Compound & Space group & Case & Functional & Remark & Result & measured \\
\hline
(1 0 0)-oriented AuSn2 surface & Pbca & 10.4-Å-thick slab & PBE & - & electron work function 4.22 eV & - \\
ScInN2 & Pmmn & - & GW (G0W0 from PBE) & - & computed Eg 2.81 eV & - \\
GeBiSbTe4 & R3m & two-dimensional crystal, 1L & LDA & doubtful & E_vac − E_CBM 4.98 eV & - \\
PtNiSi & P3m1 & - & r²SCAN+rVV10 & - & electronic density of states near the Fermi level (within about 0.2 eV) 0.377 states/eV per atom & - \\
Sr3In6PbAs5 & P3 & far pair & PBEsol & doubtful & energy change ΔE on forming the pair from isolated defects -0.247 eV & - \\
In3Ga3S2Se4 & Cm & - & PBE+D3(BJ) & - & formation energy -0.55 eV/atom & - \\
(1 1 0)-oriented gallium(III) phosphide surface & - & 9.6-Å-thick slab & PBEsol & - & valence band maximum below the vacuum level 5.31 eV & ionisation energy 5.98 eV (single crystal, (110) face, 1x1 surface) \\
RhCo2Ni2 & Immm & - & MACE-MPA-0 (machine-learned potential) & - & shear modulus (VRH average) 102.6 GPa; isotropic Young's modulus in the Voigt–Reuss–Hill (VRH) scheme 264.4 GPa; maximum zone-centre phonon frequency ω_max of the modelled cell 224.1 cm⁻¹; mixing enthalpy with respect to Immm RhCo4 and Immm RhNi4 3.274 meV per atom; Poisson's ratio (Voigt–Reuss–Hill average) 0.288; longitudinal wave speed cL in a polycrystal 6.018 km s⁻¹ & - \\
Ge3Si3N8 & Pm & - & PBEsol & - & computed widest gap in the density of states around EF 3.265 eV; computed energy gap between occupied and unoccupied states 3.265 eV & - \\
(0 1 0)-oriented HZO surface & Pc & 5.2-Å-thick slab & PBE0@PBE & - & computed Eg 6.54 eV & - \\
(0 0 1)-oriented orthorhombic tungsten semicarbide surface & - & 7.8-Å-thick slab & AM05 & - & computed Eg 0.00 eV & bulk W2C (orthorhombic, Pbcn): band gap 0 eV (metallic, no gap) \\
copper & - & (0001)-oriented film, thickness ≈ 14 Å, Co substituted for the outermost Cu & LDA & - & electron work function 5.28 eV & - \\
beta-zinc pyrovanadate & - & - & PW91 & - & computed Eg 2.01 eV & - \\
In3AlP3Sb & Amm2 & - & HSE06 & - & computed Eg 1.04 eV & - \\
(11-20)-oriented scandium aluminate surface & R3c & 5.1-Å-thick slab & PBE & - & valence band maximum below the vacuum level 6.40 eV & - \\
Sc3InGa2N6 & C2/m & - & PET-OMAD-S (machine-learned potential) & - & polycrystalline transverse sound velocity 4.016 km s⁻¹; ΘD (elastic) 602.2 K & - \\